Calculated properties

[DFT (LDA)] tetragonal hafnium iridium indium boride HfIr12In3B2 [P-4m2, #115], compare: mixture: calculated E_g (LDA) = 0.00 eV
[DFT (LDA)] LaCo4B [P6/mmm], compare: mixture: calculated E_g (LDA) = 0.00 eV
[DFT (LDA)] Cr3SiP2 [Pnma], compare: mixture: calculated E_g (LDA) = 0.00 eV
[DFT (LDA)] cubic francium sodium indium chloride Fr2NaInCl6 [Fm-3m, #225], compare: mixture: calculated E_g (LDA) = 3.02 eV
[DFT (LDA)] AgNOF4 [P21/c], compare: mixture: calculated E_g (LDA) = 1.64 eV